When HF adsorbed on 4H-SiC(0001), with one OH on each top Si atom (coverage 1.02 per nm², intact) is calculated with r2SCAN+rVV10 (remark: not checked against measurements; an idealized termination), the binding energy to the surface (negative if bound) is -0.53 eV.